| formula | symmetry | theory | bulk elastic modulus [GPa] |
|---|---|---|---|
| VAl12 | Im-3 | DFT (PBEsol) | 89 |
| Y2ScH3I6 | Cm | rVV10 | 30 |
| CdMgZnS3 | Pm | PET-OMAD-S (machine-learned potential) | 63 |
| TlTaF6 | Fm-3m | DFT (PBEsol) | 15 |
| La2YNi | P4mm | PET-OMat-S (machine-learned potential) | 37 |
| cesium strontium chloride | P4/mbm | PET-OMat-S+D3(BJ) (machine-learned potential) | 22 |
| Hf3Zr4TiN8 | P3m1 | PET-OMAD-S (machine-learned potential) | 239 |
| Tl2HgSnTe4 | I-42m | DFT (PBEsol) | 26 |
| CsRbI2Cl12 | R-3m | AM05 | 7 |
| Fe4Si3Ge5 | C2 | PET-OMat-S (machine-learned potential) | 123 |
| Au5Ag4Zn4 | I4/m | DFT (PBEsol) | 137 |
| Ir3ZnGa2 | P4/mmm | PET-MAD-S 1.6 (machine-learned potential) | 214 |